Crystal; Symmetry; Case; Theory; Remark; Result
Mo₂₀FeSi₄₂; P2; -; r2SCAN; -; volume 13.3 Å³ per atom
Zr₈O₂N₃; C2/m; -; r2SCAN; -; volume 14.8 Å³ per atom
LiTlBa2Mg4W2O8(PO4)4; C2; -; r2SCAN; -; enthalpy of formation -2.63 eV atom⁻¹
Li5ScF8; P4332; -; r2SCAN; -; "modulus of rigidity 26 GPa; Young's modulus (Y) 67 GPa"
Bi₂MnSe₄; C2/m; -; r²SCAN+rVV10; -; bulk modulus B0 37 GPa
HfZn; Cmcm; (001) surface; PBEsol; -; surface energy σ 1.83 J/m2
ZrSn₃O₈ (031); Pmn2₁; -; r2SCAN; may be polar; surface energy σ 1.49 J/m2
Co₂PtGe₄As₂; P2₁/c; -; r2SCAN; the magnetic order is undecided; "maximum on-site magnetic moment 0.63 μB; μ0M 0.07 T; Fermi-level spin polarization magnitude 28 %; energy advantage of parallel spin alignment over the best alternative arrangement 4 meV per magnetic atom"
BaZrTeO₆; P312; -; r2SCAN; -; enthalpy of formation -2.55 eV atom⁻¹
MnFeH₄; P1; start: r²SCAN; G₀W₀@r²SCAN; -; "Eg (G0W0/r2SCAN) 1.14 eV; minimum spin-conserving direct band gap (r2SCAN+G0W0) 1.26 eV; exchange splitting of the conduction band minimum from G0W0 on top of r2SCAN 0.21 eV; valence band edge spin splitting (G0W0 on r2SCAN) 0.93 eV"
Sr₄PdCd₃; P4/mmm; -; r²SCAN+rVV10; -; "D_calc 5.48 g cm⁻³; E_hull (compound itself excluded from the hull) 38 meV atom⁻¹; E_coh per atom 2.39 eV atom⁻¹; DOS(EF) 0.61 per eV per atom"
Ti₉O₂N₈; R-3m; -; r2SCAN; -; "D_calc 5.07 g cm⁻³; E_hull (compound itself excluded from the hull) 33 meV atom⁻¹; E_coh per atom 6.66 eV atom⁻¹; DOS(EF) 0.40 per eV per atom"
TlZr₂AsS₂; P-3m1; -; r2SCAN; -; "D_calc 6.32 g cm⁻³; E_hull (compound itself excluded from the hull) 53 meV atom⁻¹; E_coh per atom 5.01 eV atom⁻¹; DOS(EF) 0.48 per eV per atom"
CrTiTaO₆; Cmm2; -; r²SCAN+U; -; volume 10.7 Å³ per atom
AgAlGe₂S₄; P2₁/c; -; r²SCAN+rVV10; -; "D_calc 3.98 g cm⁻³; E_hull (compound itself excluded from the hull) 72 meV atom⁻¹; E_coh per atom 3.94 eV atom⁻¹"
YIn₅(BO₃)₆; P-3; -; HSE06; -; calculated band gap in the presence of spin-orbit coupling 4.84 eV